DFT results

ScCr2As3 (R3m) by r²SCAN+rVV10 => volume 18 Å³/atom
Hf6V2Ge (P1) by r2SCAN meta-GGA => volume 19 Å³/atom
Cu3Cr2F17 (P-1) by r²SCAN+U+rVV10 => shear modulus 13 GPa, Young's modulus 35 GPa
Ac8Ru4O19 (P-4) by r2SCAN meta-GGA => shear modulus 50 GPa, Young's modulus 131 GPa
pseudowollastonite-type BaGeO3 (C2/c) by r2SCAN meta-GGA => energy of formation -2.5 eV/atom
Ba2CuSe3 (P2_1/c) by HSE06 hybrid DFT => calculated band gap 1.5 eV
CuZnGaS3 (C222) by r2SCAN meta-GGA => energy of formation -0.8 eV/atom
tetragonal scheelite BiVO4 by r2SCAN meta-GGA => density 7.06 g/cm³, energy above competing phases -62 meV/atom, cohesive energy 5.17 eV/atom; vs observed: BiVO4 (pucherite, Pbcn): density = 6.63 g/cm³ (calculated from unit cell, X-ray)
Mn4RhAl (Amm2) by r2SCAN meta-GGA => shear modulus 54 GPa, Young's modulus 139 GPa
BiRuO4 (P2_1) by r2SCAN meta-GGA => lead of the best altermagnetic order over the best other -3.3 meV per magnetic atom
Mn8Ni6ZnGaSb8 (F-43m) by r2SCAN meta-GGA => bulk modulus 97 GPa
NiPd3Cu2 (P4/mmm), j: 0.1, double counting: fixed, bands: pbesol, kelvin: 600 by PBEsol+DMFT at 600 K with J = 0.1 eV and a fixed double counting => magnetic ions' share of the states at the poorer edge of the gap by DMFT, taken as 0 if there is no gap or a wide band sets it 0.00 %
Mn3IrCu8Te2 (R-3m) by r2SCAN meta-GGA => shear modulus 17 GPa, Young's modulus 43 GPa
BaSbS2F (Pnma), light: 638, lifetime: 1, gap: HSE06, bands: semilocal, shift: 0.8 by HSE06, with r²SCAN's spin-orbit correction and a shift set by hand (remark: with an input set by hand) => calculated band gap in the cell 1.73 eV
AlVN2 (P6_3/mmc) by r2SCAN meta-GGA => density 5.30 g/cm³, energy above competing phases 127 meV/atom, cohesive energy 5.83 eV/atom
CaIn2 (Imma) by r2SCAN meta-GGA => bulk modulus 43 GPa
CaMnHf2Se6 (P-31m) by r2SCAN meta-GGA => density 5.88 g/cm³, energy above competing phases 45 meV/atom, cohesive energy 4.86 eV/atom
Ni2MoO6 (P-3) by r²SCAN+U => density 4.38 g/cm³, energy above competing phases 58 meV/atom
Ba5P2F4 (P3m1) by HSE06 hybrid DFT => calculated band gap 1.7 eV
PaZr3Re6Os2 (P3m1) by r2SCAN meta-GGA => volume 18 Å³/atom
Ge5Te3 (R-3m) by r²SCAN+rVV10 => volume 27 Å³/atom
NbVSe6 (P2_1/m) by r²SCAN+D4 => volume 21 Å³/atom
Ca4HfAs4 (P-1) by r2SCAN meta-GGA => volume 26 Å³/atom
Rh3As13 (R-3), no spin by r²SCAN+rVV10 => volume 20 Å³/atom